Calculated properties

- NaGdCl4 in P-1: r2SCAN+rVV10 (remark: the magnetic order is undecided) net spin moment 0.00 μB per atom
- BaTaO<sub>3</sub> in Pm-3m: DFT (r2SCAN) G 101 GPa, Young modulus 258 GPa
- AlZr<sub>4</sub>N<sub>3</sub> in Pm-3m: DFT (r2SCAN) formation energy -0.99 eV/atom
- Li5PS in P4/mmm: AFQMC on cohesion (against r2SCAN) ΔE<sub>coh</sub> (AFQMC − DFT) 0.09 eV/atom
- Ba<sub>2</sub>AgInO<sub>4</sub> in P4/mmm: DFT (r2SCAN) net spin moment 0.00 μB per atom
- Mo<sub>2</sub>FeB<sub>2</sub> in P4/mbm: r2SCAN with spin-orbit coupling, self-consistent magnetic anisotropy constant K (r²SCAN, self-consistent) 0.50 MJ/m³, MCA energy per magnetic atom calculated self-consistently with r²SCAN 0.1652 meV
- Fe<sub>9</sub>O<sub>10</sub> in P-1: r2SCAN+U ρ<sub>calc</sub> 5.46 g/cm³, formation energy with respect to competing phases 51 meV/atom
- VRe<sub>2</sub>O<sub>9</sub> in Cmc2<sub>1</sub>: hybrid DFT (HSE06) computed VBM–CBM gap 3.22 eV
- VReOF5·4H2O in P21: r2SCAN+U+rVV10 cell volume per atom 8.9 Å3/atom
- Sr3Ga2O6 in I4/mmm: hybrid DFT (HSE06) computed direct band gap 3.57 eV
- Mn<sub>5</sub>Ga<sub>3</sub> in P4/mmm: DFT (r2SCAN) formation energy -0.18 eV/atom
- LiCa<sub>2</sub> in P4/nmm: DFT (r2SCAN) incompressibility 17 GPa
- Cs<sub>2</sub>Na<sub>2</sub>B<sub>10</sub>O<sub>17</sub> in C2/c: r2SCAN+rVV10, Reuss's bound at 300 K Reuss bulk modulus K<sub>R</sub> at 300 K (r2SCAN) 31.9 GPa
- GdAuTe<sub>2</sub> in P-42<sub>1</sub>m: DFT (r2SCAN) incompressibility 46 GPa
- TaNiTe<sub>5</sub> in Cmcm: r2SCAN+rVV10 G 19 GPa, Young modulus 49 GPa
- Sc<sub>3</sub>ZnC in Pm-3m: DFT (r2SCAN) formation energy -0.52 eV/atom